r²SCAN gives tetragonal ZnPdCa4 (No. 123) an E_form of -0.32 eV per atom. GGA-PBEsol predicts that TiGe (P-6m2) (on the lattice of SnGe) has a density of states within about 0.2 eV of the Fermi energy of 0.966 states/eV per atom, a spin polarization around the Fermi energy of 64.86 % and a maximum local spin moment of 0.510 Bohr magnetons. MACE-MPA-0 (machine-learned potential) predicts that rhombohedral Ru2Mo3Cr (No. 166) (remark: without LO-TO splitting) has a top zone-centre optical mode of 232 cm⁻¹. r²SCAN gives Sc4PAsBiSb (P2/m) a lattice constant a of 6.866 Å, a b-axis length of 3.964 Å, a c-axis length of 7.057 Å, a density ρ of 5.633 g cm⁻³, a ⟨d_NN⟩ of 2.766 Å and a lattice angle β of the conventional cell of 108.9 deg. HSE gives NaRa2O6Br (Fm-3m) (remark: doubtful) a direction-averaged hole mass m_h (harmonic mean) of 2.926 m0. r²SCAN predicts that trigonal Ag2Cd2CaBa (No. 164) (at the lattice parameters of BaCaAu2Ag2) has a ⟨d_NN⟩ of 2.972 Å and an average distance from the Cd site to its 10 nearest neighbors of 3.177 Å. PBEsol+SOC predicts that tetragonal Hg3CuTi4 (No. 139) has a net magnetic moment μ of 0.35 Bohr magnetons per atom. LDA gives monoclinic AsTe2 (No. 12) (under +4.5% shear between [001] and [010]) an E_strained − E_unstrained of 1.669 meV atom⁻¹ and a shearing stress of 0.546 GPa. GGA-PBEsol gives Ag2HgPbSTe3 (Cm) an E_form of -0.06 eV per atom. r2SCAN+SOC predicts that CrB-type NbB (under +1.5% shear between [001] and [010]) has a density of states within about 0.2 eV of the Fermi energy of 0.226 states/eV per atom, a ⟨v_F⟩ of 6.109 10⁵ m/s, an E_strained − E_unstrained of 1.608 meV atom⁻¹ and a shearing stress of 2.997 GPa. HSE gives double perovskite La2MgGeO6 a theoretical E_gap of 6.11 eV. MACE-MPA-0 (machine-learned potential) gives Sc2B3N5 (Imm2) a B_0 of 233 GPa.